Calculated properties

Crystal & System & Method & Remark & Difference of the Se 3d binding energy from that of gaseous H2Se (the solid's counted from the valence band maximum of monolayer WSe2, and the gas's from the vacuum level) [eV] \\
\hline
amorphous Al2O3 on monolayer WSe2 & mean line of the regular Se atoms inside the monolayer WSe2 in a stack & HSE06 ΔSCF on HSE06+D3(BJ) geometries & one small model of the interface & -8.34 \\